rev-vdW-DF2 gives the band of the antisymmetric deformation of GeH3 bonded to Ge (4 modes per cell) at the reacting site after the step Ge2H6(g) → GeH3* + GeH3* (at neighbouring atoms of two dimers in one row (bare Ge and bare Ge)) on otherwise H-terminated Si(001)-2×1 (2.4 nm² cell) (remark: the product may have lower forms) an intensity-weighted mean harmonic frequency of 844 cm^-1.

DFT (PBEsol) predicts that the band of the antisymmetric C-H stretch of CH3 bonded to N (the higher in wavenumber of 2 such; one mode per cell) at the reacting site before the step O-H* + O-SiMe2(NMe2)* → (O)2SiMe2* + HNMe2 (earlier: SiMe2(NMe2)2 binds at O-H and loses NMe2 as HNMe2) on amorphous SiO2 surface model (OH coverage = 4.1 nm⁻²) (1.5 nm² cell) (remark: such values missed their lab check in r2SCAN+rVV10; one small patch, and a learned potential made the glass) has a harmonic frequency of 3040 cm^-1.

r²SCAN+rVV10 predicts that the band of the rock of NH2 bonded to Si (the lower in wavenumber of 2 such; one mode per cell) at the reacting site after the step N-H* + HfCp(NMe2)3 → N-Hf(C5H5)(NMe2)2* + HNMe2 on (0001) surface of β-Si3N4 bearing 6.0 NH2 and 6.0 NH per square nanometer (1.5 nm² cell) (remark: such values missed their lab check in r2SCAN+rVV10; the product may have lower forms; less sure, as it couples to atoms that were held) has a harmonic frequency of 851 cm^-1 and a vibrational wavenumber in the harmonic approximation with hydrogen exchanged for deuterium of 647 cm^-1.